Within r²SCAN+rVV10, a surface O atom (bonded to 2 In, and to Si of the adsorbate; level with the adsorbate-free surface's top heavy atom) beside the adsorbed product of the step O-H* + SiH(NMe2)3 → O-SiH(NMe2)2* + HNMe2 on hydroxylated bixbyite In<sub>2</sub>O<sub>3</sub>(111) substrate with 3.4 × 10¹⁴ bridging OH groups/cm² (coverage 0.56 × 10¹⁴ cm⁻²) (remark: the product may have lower forms) is found to have an O-In bond length (min) of 2.29 Å, a length of the longest oxygen–indium bond of 2.40 Å and a substrate–adsorbate bond distance d(O–Si) of 1.60 Å.